Computed values

Q: What does the study of doping limits (r2SCAN, against HSE06's band edges) give for Ag2MgSiSe2S2 [C2]?
A: The CBM energy minus n-type Fermi-level pinning energy is 0.91 eV, the p-type Fermi-level pinning energy above the valence-band maximum is 0.19 eV and the larger of the n-type and p-type doping limits is 0.91 eV.

Q: What does the study of doping limits (r2SCAN, against HSE06's band edges) give for PrTa3O9 [P2_1/m]?
A: The CBM energy minus n-type Fermi-level pinning energy is 0.06 eV and the p-type Fermi-level pinning energy above the valence-band maximum is 2.16 eV.

Task: estimate the the study of doping limits (r2SCAN, against HSE06's band edges) result for Ca4Bi2O9 [P-3c1].
Answer: CBM energy minus n-type Fermi-level pinning energy -0.34 eV and p-type Fermi-level pinning energy above the valence-band maximum 1.79 eV

Q: What does the study of doping limits (r2SCAN+rVV10, against HSE06's band edges) give for Ag2ZnGeSe2S2 [C2]?
A: The CBM energy minus n-type Fermi-level pinning energy is 0.434 eV and the p-type Fermi-level pinning energy above the valence-band maximum is 0.00 eV.

Q: What does the study of doping limits (r2SCAN+rVV10, against HSE06's band edges) give for BiGaSe3 [Ama2]?
A: The CBM energy minus n-type Fermi-level pinning energy is 0.35 eV.

Task: estimate the the study of doping limits (r2SCAN, against HSE06's band edges) result for ferroelectric LiNbO3 [R3c].
Answer: CBM energy minus n-type Fermi-level pinning energy 0.50 eV and p-type Fermi-level pinning energy above the valence-band maximum 2.14 eV

Task: estimate the the study of doping limits (r2SCAN, against HSE06's band edges) result for KGeON [Pca2_1].
Answer: CBM energy minus n-type Fermi-level pinning energy 0.18 eV and p-type Fermi-level pinning energy above the valence-band maximum 1.27 eV

Task: estimate the the study of doping limits (r2SCAN+rVV10, against HSE06's band edges) result for Bi3InS6 [R3m].
Answer: CBM energy minus n-type Fermi-level pinning energy -0.02 eV